formula & symmetry & system & theory & remark & result \\
\hline
Sc$_3$Ag$_2$Zn$_2$ & Immm, no. 71 & (100) face & r2SCAN & - & work function Φ 3.4 eV \\
Ag3As & Pmmn & - & r2SCAN & - & K$_0$ 93 GPa \\
KBaCeTaO6 & F-43m & - & r2SCAN & - & formation energy -3.2 eV atom⁻¹ \\
NaMn$_5$Ir$_4$As & P4/nmm, no. 129 & - & r2SCAN & - & formation energy -0.5 eV atom⁻¹ \\
Ca$_2$PbZrO$_6$ & P2$_1$/c, no. 14 & - & r2SCAN & - & net magnetization 0.0 μB per atom \\
AuSb$_{16}$F$_{47}$ & Cm, no. 8 & - & optB86b-vdW & - & formation energy -2.3 eV atom⁻¹ \\
KCu2BS3 & Pnma & - & HSE06+D3 & - & formation energy -0.6 eV atom⁻¹ \\
yttrium(III) selenide & Fddd, no. 70 & - & r2SCAN+rVV10 & - & net magnetization 0.0 μB per atom \\
KNa7Ba4Mg4(PO4)8 & P1 & - & HSE06 & - & calculated band gap E$_g$ 7.0 eV \\
Hf2PdC & Cmcm & - & PBEsol & - & calculated band gap E$_g$ 0.0 eV \\
Zr$_2$Tc$_2$C$_3$ & C2/m, no. 12 & (31$\bar{1}$) face, sites: 2 & RPA, on RPBE's structures & - & E$_{ads}$^RPA(CO) -1.11 eV \\
Na$_2$BiNbO$_6$ & R$\bar{3}$, no. 148 & (0001) face & r2SCAN & - & surface energy γ 0.4 J/m² \\
Cs2MgSe2 & Ibam & - & r2SCAN+rVV10 & - & average volume per atom 37 Å³/atom \\
ScMoNi6 & Pmm2 & - & a learned potential, on a structure that the potential relaxed and DFT didn't & - & MLIP-relaxed volume (no DFT relaxation) 12.08 Å³/atom; formation energy from a machine-learning potential on its own relaxed structure without DFT relaxation -0.227 eV atom⁻¹; ML-potential decomposition energy (negative if stable, structure relaxed by the potential and not by DFT) 23 meV atom⁻¹ \\
pyrochlore Lu$_2$Mn$_2$O$_7$ & - & - & r2SCAN & - & K$_0$ 221 GPa \\
Pt2In3 & P-3m1 & - & r2SCAN+rVV10 & - & formation energy -0.6 eV atom⁻¹ \\
SrLaPTe & R3m, no. 160 & (11$\bar{2}$0) face & r2SCAN & on (11−20), next to La, P and Sr & r2SCAN energy of H$_2$ fragments coadsorbed on neighboring sites -0.56 eV \\
CuBe2GaTe4 & I-4 & - & DD-r2SCANH with spin-orbit coupling & - & excess of the smallest direct bandgap over the fundamental bandgap at the DD-r2SCANH level 0.23 eV \\
Mn$_2$Pd$_6$B & Fm$\bar{3}$m, no. 225 & (100) face & r2SCAN & - & surface energy γ 1.7 J/m² \\
Co$_4$Ni$_4$PtAl & Cmmm, no. 65 & - & r2SCAN & - & modulus of rigidity 100 GPa; Young's modulus (Y) 260 GPa \\
NaLiTiCl₆ & No. 148 & - & HSE06 & - & calculated band gap E$_g$ 3.7 eV \\
Fe$_3$AlSi$_2$P & Pmma, no. 51 & - & r2SCAN & - & average volume per atom 11 Å³/atom \\
CsSc16Te20 & P-6m2 & - & PBEsol & - & average volume per atom 31 Å³/atom \\
Lu$_2$O$_2$Te & Pmmn, no. 59 & - & PBEsol & - & net magnetization 0.0 μB per atom \\